Within HSE06+SOC, As for Si in plane 5 (site 1, with 4 Si as neighbours) at a contact of amorphous Ti0.50Si0.50 on Si, sample 3 is found to have a segregation energy E_seg from the bulk of -0.093 eV and a change in electron Schottky barrier height of -0.558 eV. Ga for Si in plane 3 (site 1, with 4 Si as neighbours) at a contact of amorphous Co0.50Si0.50 on Si, sample 3 was studied in r2SCAN (our DFT code, unrelaxed, k points: 4), where its segregation energy E_seg from the bulk equals -0.272 eV and its change in electron Schottky barrier height equals 0.390 eV. wide sample 4 of the Si/amorphous Ti0.50Si0.50 junction with Si replaced by P at site 8 of the film (coordination shell of 4 Ti and 5 Si) was studied in HSE06+SOC, where its segregation energy E_seg from the bulk equals -0.784 eV and its change in electron Schottky barrier height equals 0.0606 eV. Within r2SCAN (VASP, relaxed), B replacing Si in atomic layer 3 of the interface between amorphous Ti0.50(Si,Ge)0.50 and Si0.5Ge0.5 (site 3, coordinated to 4 Si, wide sample 6) is found to have a segregation energy E_seg from the bulk of -0.0806 eV, a change in electron Schottky barrier height of 0.260 eV and a dopant-induced volume change of -16.7 Å^3. As for Si in plane 4 (site 1, with 4 Si as neighbours) at a contact of amorphous Mo0.33Si0.67 on Si, sample 1 was studied in r2SCAN (VASP, relaxed), where its segregation energy E_seg from the bulk equals -0.375 eV, its change in electron Schottky barrier height equals -0.616 eV and its dopant-induced volume change equals 3.47 Å^3. Within r2SCAN (our DFT code, unrelaxed), Si-site S at the junction of amorphous Ti0.50(Si,Ge)0.50 with Si0.5Ge0.5 (sample no. 11, layer 2, site no. 1, local environment: 3 Ge, 1 Si) is found to have a segregation energy E_seg from the bulk of -0.558 eV and a change in electron Schottky barrier height of -0.785 eV. Within PET-MAD (a learned potential, unrelaxed), Sn for Si in the film (site 7, with 7 Ti and 3 Si as neighbours) at a contact of amorphous Ti0.62Si0.38 on Si, sample 2 is found to have a segregation energy E_seg from the bulk of 1.33 eV. Within r2SCAN (VASP, relaxed), the gallium dopant replacing germanium at site 3 of atomic plane 4 (coordinated by 2 Ge and 2 Si) at the interface between Si0.5Ge0.5 and amorphous Ti0.50(Si,Ge)0.50, sample 1 is found to have a segregation energy E_seg from the bulk of -0.263 eV, a change in electron Schottky barrier height of 0.799 eV and a dopant-induced volume change of -0.392 Å^3. Within HSE06+SOC, an amorphous Ni0.50Ge0.50 contact on Ge (sample 1) with C in place of the Ge atom at site 3 in the film (adjacent to 1 Ni and 3 Ge) is found to have a segregation energy E_seg from the bulk of -0.794 eV and a change in electron Schottky barrier height of 0.0293 eV. an amorphous Ti0.50Ge0.50 contact on Ge (sample 1) with Ga in place of the Ge atom at site 11 in the film (adjacent to 8 Ti and 1 Ge) was studied in r2SCAN (VASP, relaxed), where its segregation energy E_seg from the bulk equals 0.333 eV, its change in electron Schottky barrier height equals 0.00319 eV and its dopant-induced volume change equals 0.300 Å^3. Within HSE06+SOC, Sb substituting for Si in plane 2 (site 1, 4 Si neighbors) at the a-Co0.50Si0.50/Si interface, sample 4 is found to have a segregation energy E_seg from the bulk of -0.733 eV and a change in electron Schottky barrier height of -0.191 eV. Within PET-MAD (a learned potential, unrelaxed), In for Si in plane 3 (site 4, with 4 Si as neighbours) at a contact of amorphous Ti0.50Si0.50 on Si, sample 14 is found to have a segregation energy E_seg from the bulk of -0.455 eV. sample 4 of the Si0.5Ge0.5/amorphous Ni0.50(Si,Ge)0.50 junction with Si replaced by P at site 4 of plane 2 (neighbour shell of 1 Ni, 2 Ge and 2 Si) was studied in PET-MAD (a learned potential, unrelaxed), where its segregation energy E_seg from the bulk equals -0.517 eV. Within r2SCAN (VASP, relaxed), As for Si in plane 4 (site 1, with 4 Si as neighbours) at a contact of amorphous Zr0.50Si0.50 on Si, sample 1 is found to have a segregation energy E_seg from the bulk of -0.519 eV, a change in electron Schottky barrier height of -0.805 eV and a dopant-induced volume change of 1.81 Å^3. Within HSE06+SOC, wide sample 3 of the Si/amorphous Ti0.50Si0.50 junction with Si replaced by Se at site 6 of the film (coordination shell of 7 Ti and 2 Si) is found to have a segregation energy E_seg from the bulk of -1.27 eV and a change in electron Schottky barrier height of 0.0476 eV. Within HSE06+SOC, aluminum replacing silicon at site 1 (surrounded by 1 Ti and 4 Si) in atomic plane 2 of sample 7 of an amorphous Ti0.50Si0.50 contact on silicon is found to have a segregation energy E_seg from the bulk of -1.10 eV and a change in electron Schottky barrier height of 0.236 eV.